First-principles data

Crystal; Space group; Method; Result
La4ZnGeO; #63; r²SCAN; "unscreened plasma energy of free electrons 2.44 eV; least unscreened plasma energy over polarisations 2.31 eV; lowest plasmon 9.09 eV; plasmonic quality −ε1/ε2 at 633 nm 0.19; sunlight absorbed by an opaque piece 47 %; daylight through a 10 nm film 34 %"
La2C; #64; r²SCAN+rVV10; "unscreened plasma energy of free electrons 3.24 eV; least unscreened plasma energy over polarisations 2.61 eV; lowest plasmon 11.58 eV; sunlight absorbed by an opaque piece 52 %; daylight through a 10 nm film 28 %; width of hyperbolic range 0.00 eV"
RhSn3; #64; r²SCAN; "unscreened plasma energy of free electrons 3.88 eV; least unscreened plasma energy over polarisations 2.41 eV; lowest plasmon 14.74 eV; sunlight absorbed by an opaque piece 38 %; daylight through a 10 nm film 15 %; width of hyperbolic range 0.00 eV"
Zr3RuCu; #63; r²SCAN; "unscreened plasma energy of free electrons 2.97 eV; least unscreened plasma energy over polarisations 2.69 eV; lowest plasmon 15.24 eV; plasmonic quality −ε1/ε2 at 633 nm 0.10; sunlight absorbed by an opaque piece 39 %; daylight through a 10 nm film 21 %"
Ag3SiSe4; I-42m; r²SCAN+rVV10; "unscreened plasma energy of free electrons 2.22 eV; least unscreened plasma energy over polarisations 2.06 eV; lowest plasmon 1.44 eV; width of clear window above plasmon 0.18 eV; sunlight absorbed by an opaque piece 73 %; daylight through a 10 nm film 85 %"
AuNb2Se6; #12; r²SCAN+rVV10; "unscreened plasma energy of free electrons 2.18 eV; least unscreened plasma energy over polarisations 0.69 eV; lowest plasmon 20.17 eV; sunlight absorbed by an opaque piece 62 %; daylight through a 10 nm film 34 %; width of hyperbolic range 0.29 eV"
CaRh6GeAs3; #187; r²SCAN; "unscreened plasma energy of free electrons 2.99 eV; least unscreened plasma energy over polarisations 2.86 eV; lowest plasmon 20.36 eV; sunlight absorbed by an opaque piece 46 %; daylight through a 10 nm film 22 %; width of hyperbolic range 0.00 eV"
La4RhSb; #15; r²SCAN; "unscreened plasma energy of free electrons 1.75 eV; least unscreened plasma energy over polarisations 1.55 eV; lowest plasmon 9.72 eV; plasmonic quality −ε1/ε2 at 633 nm 0.08; sunlight absorbed by an opaque piece 45 %; daylight through a 10 nm film 33 %"
La6Ge2SbSe3; #12; r²SCAN+rVV10; "unscreened plasma energy of free electrons 2.70 eV; least unscreened plasma energy over polarisations 2.59 eV; lowest plasmon 11.73 eV; sunlight absorbed by an opaque piece 66 %; daylight through a 10 nm film 48 %; width of hyperbolic range 0.00 eV"
Nb2PtBe2; #127; r²SCAN; "unscreened plasma energy of free electrons 3.00 eV; least unscreened plasma energy over polarisations 2.63 eV; lowest plasmon 6.61 eV; sunlight absorbed by an opaque piece 43 %; daylight through a 10 nm film 17 %; width of hyperbolic range 0.00 eV"
BaCaAg2; P4/mmm; r²SCAN; "unscreened plasma energy of free electrons 4.43 eV; lowest plasmon 6.93 eV; sunlight absorbed by an opaque piece 41 %; daylight through a 10 nm film 35 %; width of hyperbolic range 0.00 eV; mean interband ε2 from 800 to 2500 nm 16"
Y2NiGe; #11; r²SCAN; "unscreened plasma energy of free electrons 2.07 eV; least unscreened plasma energy over polarisations 1.00 eV; lowest plasmon 14.45 eV; sunlight absorbed by an opaque piece 48 %; daylight through a 10 nm film 28 %; width of hyperbolic range 0.00 eV"
Ta2Nb10InSn3; Pmmm; r²SCAN; "unscreened plasma energy of free electrons 3.12 eV; least unscreened plasma energy over polarisations 3.04 eV; lowest plasmon 19.19 eV; sunlight absorbed by an opaque piece 40 %; daylight through a 10 nm film 19 %; width of hyperbolic range 0.00 eV"
ScAu4Zn2Al; #166; r²SCAN; "unscreened plasma energy of free electrons 6.55 eV; least unscreened plasma energy over polarisations 6.41 eV; lowest plasmon 11.83 eV; plasmonic quality −ε1/ε2 at 633 nm 0.74; sunlight absorbed by an opaque piece 26 %; daylight through a 10 nm film 26 %"
Sr2Mg3Au2; #12; r²SCAN; "unscreened plasma energy of free electrons 4.27 eV; least unscreened plasma energy over polarisations 3.41 eV; lowest plasmon 8.60 eV; plasmonic quality −ε1/ε2 at 633 nm 0.79; sunlight absorbed by an opaque piece 29 %; daylight through a 10 nm film 34 %"
Sc4Ru2PdSn; R-3m; r²SCAN; "unscreened plasma energy of free electrons 3.92 eV; least unscreened plasma energy over polarisations 3.79 eV; lowest plasmon 13.41 eV; sunlight absorbed by an opaque piece 44 %; daylight through a 10 nm film 34 %; width of hyperbolic range 0.00 eV"
Ti2V3Co; #166; r²SCAN; "unscreened plasma energy of free electrons 2.86 eV; least unscreened plasma energy over polarisations 2.67 eV; lowest plasmon 9.65 eV; plasmonic quality −ε1/ε2 at 633 nm 0.30; sunlight absorbed by an opaque piece 36 %; daylight through a 10 nm film 18 %"
Sc3Pd3In2Sn; #38; r²SCAN; "unscreened plasma energy of free electrons 3.08 eV; least unscreened plasma energy over polarisations 1.84 eV; lowest plasmon 11.73 eV; sunlight absorbed by an opaque piece 45 %; daylight through a 10 nm film 23 %; width of hyperbolic range 0.21 eV"
Pd8Bi2P; #71; r²SCAN; "unscreened plasma energy of free electrons 4.18 eV; least unscreened plasma energy over polarisations 2.56 eV; lowest plasmon 19.00 eV; plasmonic quality −ε1/ε2 at 633 nm 0.25; sunlight absorbed by an opaque piece 41 %; daylight through a 10 nm film 27 %"
LiSmGe2; #62; r²SCAN; "unscreened plasma energy of free electrons 2.75 eV; least unscreened plasma energy over polarisations 2.08 eV; lowest plasmon 15.05 eV; sunlight absorbed by an opaque piece 53 %; daylight through a 10 nm film 26 %; width of hyperbolic range 0.00 eV"
YSc3Zn2; #26; r²SCAN; "unscreened plasma energy of free electrons 1.49 eV; least unscreened plasma energy over polarisations 1.43 eV; lowest plasmon 13.06 eV; plasmonic quality −ε1/ε2 at 633 nm 0.27; sunlight absorbed by an opaque piece 42 %; daylight through a 10 nm film 29 %"
Sr2PdPt; #11; r²SCAN; "unscreened plasma energy of free electrons 1.89 eV; least unscreened plasma energy over polarisations 1.53 eV; lowest plasmon 6.60 eV; sunlight absorbed by an opaque piece 53 %; daylight through a 10 nm film 38 %; width of hyperbolic range 0.00 eV"
Sc5AgZn4; #123; r²SCAN; "unscreened plasma energy of free electrons 4.17 eV; least unscreened plasma energy over polarisations 3.74 eV; lowest plasmon 12.80 eV; sunlight absorbed by an opaque piece 47 %; daylight through a 10 nm film 32 %; width of hyperbolic range 0.00 eV"
GaAl; C2/m; r²SCAN; "unscreened plasma energy of free electrons 13.02 eV; least unscreened plasma energy over polarisations 12.75 eV; lowest plasmon 14.69 eV; plasmonic quality −ε1/ε2 at 633 nm 3.7; sunlight absorbed by an opaque piece 7 %; daylight through a 10 nm film 8 %"
IrSn3Ge; #12; r²SCAN; "unscreened plasma energy of free electrons 3.34 eV; least unscreened plasma energy over polarisations 2.81 eV; lowest plasmon 15.22 eV; sunlight absorbed by an opaque piece 40 %; daylight through a 10 nm film 14 %; width of hyperbolic range 0.00 eV"
LaScSi3; #63; r²SCAN; "unscreened plasma energy of free electrons 3.22 eV; least unscreened plasma energy over polarisations 2.53 eV; lowest plasmon 14.80 eV; plasmonic quality −ε1/ε2 at 633 nm 0.17; sunlight absorbed by an opaque piece 43 %; daylight through a 10 nm film 29 %"
Nb4ZnC2Sb; #187; r²SCAN; "unscreened plasma energy of free electrons 3.05 eV; least unscreened plasma energy over polarisations 2.95 eV; lowest plasmon 18.65 eV; plasmonic quality −ε1/ε2 at 633 nm 0.04; sunlight absorbed by an opaque piece 43 %; daylight through a 10 nm film 23 %"
BaSrCa2Pt; #123; r²SCAN; "unscreened plasma energy of free electrons 2.72 eV; least unscreened plasma energy over polarisations 2.62 eV; lowest plasmon 6.98 eV; plasmonic quality −ε1/ε2 at 633 nm 0.46; sunlight absorbed by an opaque piece 48 %; daylight through a 10 nm film 47 %"
Ni2PtSi; #69; r²SCAN; "unscreened plasma energy of free electrons 1.86 eV; least unscreened plasma energy over polarisations 1.63 eV; lowest plasmon 19.39 eV; plasmonic quality −ε1/ε2 at 633 nm 0.16; sunlight absorbed by an opaque piece 39 %; daylight through a 10 nm film 18 %"
Pd6AlGe; #123; r²SCAN; "unscreened plasma energy of free electrons 3.99 eV; sunlight absorbed by an opaque piece 38 %; daylight through a 10 nm film 12 %; width of hyperbolic range 0.00 eV; mean interband ε2 from 800 to 2500 nm 35"
Y2PdSi3; #44; r²SCAN; "unscreened plasma energy of free electrons 3.83 eV; least unscreened plasma energy over polarisations 3.47 eV; lowest plasmon 14.84 eV; sunlight absorbed by an opaque piece 47 %; daylight through a 10 nm film 29 %; width of hyperbolic range 0.00 eV"
Ca2Ni4CuGe3; P-4m2; r²SCAN; "unscreened plasma energy of free electrons 4.70 eV; least unscreened plasma energy over polarisations 3.81 eV; lowest plasmon 14.58 eV; plasmonic quality −ε1/ε2 at 633 nm 0.52; sunlight absorbed by an opaque piece 36 %; daylight through a 10 nm film 34 %"